Calculated properties

According to PBE, VPtS2Se2 (Pm) (remark: doubtful: it includes the strain energy of another functional's geometry) has an energy of formation of -0.53 eV per atom.

According to PBEsol, PbSnSSe (C2) has an energy of formation of -0.50 eV per atom.

According to PBE, Hf1 Os4 V1 (No. 194) has an energy of formation of -0.09 eV per atom.

According to PBEsol, BeZnSe2 (R3m) has an energy of formation of -0.69 eV per atom.